crystal & symmetry & method & result \\
\hline
monoclinic YAl$_3$N$_4$ & Cm, #8 & r²SCAN & thermal-expansion term (dE_g/dT)_TE at 300 K -0.05 meV/K; zero-point lattice expansion (ZPLE) contribution to the band gap ZPR -39 meV; thermal expansion contribution to the band gap renormalization at 300 K (including zero-point expansion) -44 meV \\
orthorhombic Ta$_3$N$_5$ & - & r²SCAN & fixed-lattice el-ph contribution to dE_g/dT at 300 K -0.05 meV/K; explicit (electron-phonon) part of the zero-point shift of E$_g$ -148 meV; explicit electron-phonon contribution to the E$_g$ shift at 300 K (zero-point plus thermal) -152 meV \\
orthorhombic BaCu$_2$Te$_2$ & Pnma, #62 & r²SCAN & fixed-lattice el-ph contribution to dE_g/dT at 300 K -0.01 meV/K; explicit (electron-phonon) part of the zero-point shift of E$_g$ -24 meV; explicit electron-phonon contribution to the E$_g$ shift at 300 K (zero-point plus thermal) -24 meV \\
AgInSnS4 & Imma & r²SCAN & fixed-lattice el-ph contribution to dE_g/dT at 300 K -0.36 meV/K; explicit (electron-phonon) part of the zero-point shift of E$_g$ -94 meV; explicit electron-phonon contribution to the E$_g$ shift at 300 K (zero-point plus thermal) -162 meV \\
LaVO4 & P4/nbm & r²SCAN & fixed-lattice el-ph contribution to dE_g/dT at 300 K -0.86 meV/K; explicit (electron-phonon) part of the zero-point shift of E$_g$ -493 meV; explicit electron-phonon contribution to the E$_g$ shift at 300 K (zero-point plus thermal) -641 meV \\
β-Ca$_2$SiO$_4$ & P2$_1$/c, #14 & r²SCAN & fixed-lattice el-ph contribution to dE_g/dT at 300 K -1.34 meV/K; explicit (electron-phonon) part of the zero-point shift of E$_g$ -823 meV; explicit electron-phonon contribution to the E$_g$ shift at 300 K (zero-point plus thermal) -1049 meV \\
wurtzite-stannite Cu$_2$CdSiS$_4$ & - & r²SCAN & thermal-expansion term (dE_g/dT)_TE at 300 K -0.15 meV/K; zero-point lattice expansion (ZPLE) contribution to the band gap ZPR -31 meV; thermal expansion contribution to the band gap renormalization at 300 K (including zero-point expansion) -58 meV \\
orthorhombic SrHfO$_3$ & Pnma, #62 & r²SCAN & temperature coefficient of the band gap at 300 K -0.68 meV/K; band gap ZPR -644 meV; total bandgap shift (zero-point + thermal) at 300 K -760 meV; change in band gap from 0 to 300 K -116 meV; Tr(ε$_∞$)/3 4.10 \\
cubic Ba$_2$ZnTeO$_6$ & Fm$\bar{3}$m, #225 & r²SCAN & temperature coefficient of the band gap at 300 K -0.70 meV/K; band gap ZPR -376 meV; total bandgap shift (zero-point + thermal) at 300 K -498 meV; change in band gap from 0 to 300 K -122 meV; Tr(ε$_∞$)/3 4.30 \\
cubic ordered AlSb$_{0.75}$As$_{0.25}$ & P$\bar{4}$3m, #215 & r²SCAN & thermal-expansion term (dE_g/dT)_TE at 300 K -0.03 meV/K; zero-point lattice expansion (ZPLE) contribution to the band gap ZPR -10 meV; thermal expansion contribution to the band gap renormalization at 300 K (including zero-point expansion) -13 meV \\
Cu2ZnSiTe2S2 & C2 & r²SCAN & temperature coefficient of the band gap at 300 K -0.34 meV/K; band gap ZPR -75 meV; total bandgap shift (zero-point + thermal) at 300 K -137 meV; change in band gap from 0 to 300 K -62 meV; Tr(ε$_∞$)/3 8.80 \\
Ca2Ta2O7 & Fd-3m & r²SCAN & temperature coefficient of the band gap at 300 K -0.66 meV/K; band gap ZPR -538 meV; total bandgap shift (zero-point + thermal) at 300 K -636 meV; change in band gap from 0 to 300 K -98 meV; Tr(ε$_∞$)/3 4.50 \\